Computed values

In₄GaNAs₄(1 0 0) surface (I-4, No. 82) (18.2 Å thick layer) was studied in r2SCAN, where its mean nearest-neighbour (NN) spacing equals 2.341 angstrom, its slab thickness d between the centres of the outermost atoms equals 17.20 angstrom and its minimum nearest-neighbour distance equals 2.173 angstrom.
A freestanding sheet of ordered MoS₁.₂Se₀.₈ (Cm, No. 8) (2 ML) was studied in r²SCAN+D3(BJ), where its mean nearest-neighbour (NN) spacing equals 2.430 angstrom, its thickness excluding van der Waals radii equals 9.860 angstrom and its average interlayer spacing equals 6.341 angstrom.
Within r2SCAN, ZrPd₂Cu(1 0 0) surface (Pmmn, No. 59) (9.1 Å thick layer) is found to have a mean nearest-neighbour (NN) spacing of 2.701 angstrom, a slab thickness d between the centres of the outermost atoms of 6.874 angstrom and a minimum nearest-neighbour distance of 2.689 angstrom.
V₈Ir(1 1 0) surface (I4/mmm, No. 139) (6.3 Å thick layer) was studied in r2SCAN, where its mean nearest-neighbour (NN) spacing equals 2.538 angstrom, its slab thickness d between the centres of the outermost atoms equals 4.259 angstrom and its minimum nearest-neighbour distance equals 2.513 angstrom.
Hf₃Ir₃GaGe₂(10-10) surface (P-62m, No. 189) (5.6 Å thick layer) was studied in r2SCAN, where its mean nearest-neighbour (NN) spacing equals 2.614 angstrom, its slab thickness d between the centres of the outermost atoms equals 4.474 angstrom and its minimum nearest-neighbour distance equals 2.523 angstrom.
Within PBEsol, Nb₆MoCr(1 0 0) surface (I4/mmm, No. 139) (4.5 Å thick layer) is found to have a mean nearest-neighbour (NN) spacing of 2.558 angstrom, a slab thickness d between the centres of the outermost atoms of 2.223 angstrom and a minimum nearest-neighbour distance of 2.429 angstrom.
Ni₂Ge₃O₈(1 0 0) surface (C2/m, No. 12) (9.4 Å thick layer) was studied in HSE06, where its mean nearest-neighbour (NN) spacing equals 1.869 angstrom, its slab thickness d between the centres of the outermost atoms equals 7.903 angstrom and its minimum nearest-neighbour distance equals 1.839 angstrom.
A (100) film of Sc3SiN (about 9 Å thick (on the ordered crystal's own axes), with In for the outermost Sc) was studied in PBEsol, where its mean nearest-neighbour (NN) spacing equals 2.317 angstrom, its thickness excluding van der Waals radii equals 9.078 angstrom and its dNN between a substituted site and the rest of the film equals 2.613 angstrom.
Within HSE06, barium silicofluoride(1 1 0) surface (Fm-3m, No. 225) (15.1 Å thick layer) is found to have a mean nearest-neighbour (NN) spacing of 1.795 angstrom, a slab thickness d between the centres of the outermost atoms of 14.33 angstrom and a minimum nearest-neighbour distance of 1.628 angstrom.
Within r2SCAN, the (110) surface of MoCu (P4/mmm) (9.0 Å film) is found to have a mean nearest-neighbour (NN) spacing of 2.509 angstrom, a slab thickness d between the centres of the outermost atoms of 7.104 angstrom and a minimum nearest-neighbour distance of 2.470 angstrom.
WPt₂(0 0 1) surface (Cmcm, No. 63) (6.8 Å thick layer) was studied in r2SCAN, where its mean nearest-neighbour (NN) spacing equals 2.678 angstrom, its slab thickness d between the centres of the outermost atoms equals 4.523 angstrom and its minimum nearest-neighbour distance equals 2.650 angstrom.
Within PBEsol, a slab cut parallel to the (100) plane of CaSn₄Se₆ (slab thickness of about 9 Å, indexed in the ordered cell, Se atoms nearest the surface replaced with S) is found to have a mean nearest-neighbour (NN) spacing of 2.768 angstrom, a thickness excluding van der Waals radii of 6.382 angstrom and a dNN between a substituted site and the rest of the film of 2.726 angstrom.
Within r2SCAN, AgAl₃(1 1 0) surface (P4/nmm, No. 129) (10.2 Å thick layer) is found to have a mean nearest-neighbour (NN) spacing of 2.808 angstrom, a slab thickness d between the centres of the outermost atoms of 8.214 angstrom and a minimum nearest-neighbour distance of 2.751 angstrom.
LuCuCoP₂(1 0 0) surface (I-4m2, No. 119) (3.8 Å thick layer) was studied in r2SCAN, where its mean nearest-neighbour (NN) spacing equals 2.269 angstrom, its slab thickness d between the centres of the outermost atoms equals 5.103 angstrom and its minimum nearest-neighbour distance equals 2.107 angstrom.
RuSbAs(1 0 0) surface (P2₁/c, No. 14) (10.8 Å thick layer) was studied in r2SCAN, where its mean nearest-neighbour (NN) spacing equals 2.479 angstrom, its slab thickness d between the centres of the outermost atoms equals 9.018 angstrom and its minimum nearest-neighbour distance equals 2.371 angstrom.
A slab cut parallel to the (10-10) plane of Sc₂Co₃Al (slab thickness of about 9 Å, indexed in the ordered cell, Co atoms nearest the surface replaced with Fe) was studied in PBEsol, where its mean nearest-neighbour (NN) spacing equals 2.429 angstrom, its thickness excluding van der Waals radii equals 7.306 angstrom and its dNN between a substituted site and the rest of the film equals 2.340 angstrom.